DFT results

Compound & Space group & System & Method & Length of the most stretched B–B bond at 17.5% shear strain [Å] & Length of the most stretched B–B bond at 19.2% shear strain [Å] & Length of the most stretched B–B bond at 21% shear strain [Å] \\
\hline
ZrB2 & P6/mmm & AlB2-type, (10-10)[-12-10] shear, other stress components relaxed & r2SCAN & 2.141 & 2.231 & 2.353 \\